Computed values

InSnI3 [C2/m] was studied in PBEsol, where its bulk modulus equals 13 GPa. Ta2Pt [I4/mmm] was studied in PET-OMAD-S (machine-learned potential), where its bulk modulus equals 237 GPa. Lu8O8H5F3 [R3m] was studied in PBEsol, where its bulk modulus equals 136 GPa. Within PET-MAD-S 1.6+D3(BJ) (machine-learned potential), ordered MgTa2Se1.5S2.5 [Pm] is found to have a bulk modulus of 83 GPa. Within PBEsol, Ca2MoO5 [C2] is found to have a bulk modulus of 80 GPa. Sc2SbSe [C2/m] was studied in PBEsol, where its bulk modulus equals 79 GPa. Within PET-OMat-S (machine-learned potential), Ag2Al2SSe3 [C2] is found to have a bulk modulus of 54 GPa. ordered Cd0.6Zn0.1Hg0.3Se0.2Te0.8 [Pm] was studied in PET-MAD-S 1.6 (machine-learned potential), where its bulk modulus equals 41 GPa. Within SevenNet-l3i5 (machine-learned potential), Cd3Al2GaBi3Te3 [Cm] is found to have a bulk modulus of 35 GPa. Within r2SCAN, NbSn2 [I4/mcm] is found to have a bulk modulus of 103 GPa. Ni10InSn5 [Immm] was studied in PET-OMat-S (machine-learned potential), where its bulk modulus equals 134 GPa. Hf3Pd2CuZn3 [P-62m] was studied in PET-OMat-S (machine-learned potential), where its bulk modulus equals 123 GPa. Within r2SCAN, Co3IrGa4 [Pmmm] is found to have a bulk modulus of 193 GPa. La3Rh2NiSn3 [P-62m] was studied in PBEsol, where its bulk modulus equals 101 GPa. Within MACE-MPA-0 (machine-learned potential), MgLa2Y [C2/m] is found to have a bulk modulus of 33 GPa. Ti4NbW3Cu4 [I4mm] was studied in r2SCAN, where its bulk modulus equals 181 GPa. La2YSn [P4/mmm] was studied in PBEsol, where its bulk modulus equals 50 GPa. V5RhPt4 [P4/mmm] was studied in PET-OMat-S (machine-learned potential), where its bulk modulus equals 227 GPa. Within MACE-MPA-0 (machine-learned potential), LaY3AgAu [I4/mmm] is found to have a bulk modulus of 48 GPa. Within PET-OMAD-S (machine-learned potential), ordered Ta0.625Nb0.375W [Cmm2] is found to have a bulk modulus of 226 GPa. ordered Cd0.125Hg0.125Zn0.75Te0.875Se0.125 [Cm] was studied in Stillinger-Weber (force field), where its bulk modulus equals 53 GPa. ordered Hf0.5Ti1.5CrSi2 [Amm2] was studied in SevenNet-0 (machine-learned potential), where its bulk modulus equals 166 GPa. Within PET-OMat-S (machine-learned potential), ordered Hf2Al0.75Ga0.25N [R-3m] is found to have a bulk modulus of 145 GPa. Ti4CuNiAl6 [P-3m1] was studied in PBEsol, where its bulk modulus equals 130 GPa.